Simulation summary

Formula & Case & Method & Remark & Result \\
\hline
beta-gallia & C interstitial, overall spin moment 0 μB when the defect charge is 0, 1 μB when it is -1, metastable arrangement when it is 0 & HISS & a lower electronic state was found; the host also self-traps holes; such values missed their lab check & vertical PL energy, valence band hole captured by the defect at q = -1 2.41 eV \\
the gas-phase ion-pair formation e⁻ + LaMeCl2 → LaMeCl⁺ + Cl⁻ + e⁻ & - & B2GP-PLYP-D3(BJ)//ωB97X-D3(BJ) & not checked against measurements & thermochemical onset at 0 K 7.35 eV \\